Calculated properties

An O atom (bonded to 1 In and 2 Ga; to 1 In, 1 Ga and 1 Zn without the defect; 2.55 Å from the defect) at an O vacancy holding one H (charge -1; as H on metal; the missing O was bonded to 1 In, 1 Ga and 1 Zn; nearest metals Zn at 1.5 Å, Ga at 1.9 Å, In at 2.2 Å, Zn at 2.7 Å and In at 3.1 Å) in amorphous InGaZnO4 with a low mass density of 5.24 g cm⁻³ was studied in r²SCAN (remark: not checked against measurements; a learned potential made the glass; metals trap two of the electrons, and in HSE06 such forms are almost never as stable as charge +1; without the cell's charged background, about 0.2 eV higher per unit of positive charge; with the core hole its sign may differ), where its initial-state O 1s binding energy relative to the average for oxygen in the defect-free film equals -0.10 eV and its initial-state O 1s core-level shift (CLS) from the same atom's binding energy in the pristine structure equals -0.40 eV.
Within rev-vdW-DF2, adsorbed NHNH on W(110) is found to have a ΔE_ZPE upon adsorption of 0.06 eV, a total net Bader charge summed over the adsorbate atoms of -1.02 e, a work-function difference between the surface with and without the adsorbate, one adsorbate per 1.14 nm² of -0.60 eV and a highest harmonic vibrational frequency of the adsorbate of 3351 cm^-1.
Within harmonic transition-state theory on optB88-vdW//rev-vdW-DF2, H2O* → OH* + H* on Mo(110) precovered with 10.7 O/nm² (1.12 nm² cell) (remark: the same calculation in rev-vdW-DF2 missed its lab check on clean surfaces' barriers; the layer rearranges into a lower form than its reference; the layer has a lower arrangement that the search missed; counts from the reactant's rearranged layer) is found to have a log10 k_fwd (s⁻¹) at 200 °C of 5.4, a log10 k_fwd (s⁻¹) at 300 °C of 6.7, a log10 k_fwd (s⁻¹) at 400 °C of 7.6 and a log10 of the reverse rate coefficient in s⁻¹ per surface site at 300 °C, for unit coverages of the reacting species of -1.8.
a pair of neutral Rh and W atoms in vacuum (lowest electronic state found, head-on collision, by centre-of-mass energy) was studied in scalar-relativistic Hartree-Fock (remark: not checked against measurements), where its minimum internuclear distance at a collision energy of 300 eV equals 0.949 angstrom, its minimum internuclear distance at a collision energy of 1000 eV equals 0.721 angstrom and its minimum internuclear distance at a collision energy of 3000 eV equals 0.531 angstrom.